DFT results

CH3OH(a) → CH3O(a) + H(a) on CoSi(100)-Co/Si
functional: harmonic transition-state theory on RPBE//rev-vdW-DF2
200 °C forward rate constant, log10(k/s⁻¹): 5.1
300 °C forward rate constant, log10(k/s⁻¹): 6.4
400 °C forward rate constant, log10(k/s⁻¹): 7.3
lg(k_rev/s⁻¹) at 300 °C, site-normalised, unit coverages: 3.0
base-10 logarithm of the reactive sticking coefficient at 300 °C: -8.0

reaction Ti(NH2)CpCl3* → Ti(NH2)CpCl2* + Cl* on N/Ti-terminated TiN(100)
functional: harmonic transition-state theory on optB88-vdW//rev-vdW-DF2
remark: the same calculation in rev-vdW-DF2 missed its lab check on barriers
200 °C forward rate constant, log10(k/s⁻¹): 5.5
300 °C forward rate constant, log10(k/s⁻¹): 6.9
400 °C forward rate constant, log10(k/s⁻¹): 7.9
lg(k_rev/s⁻¹) at 300 °C, site-normalised, unit coverages: 6.4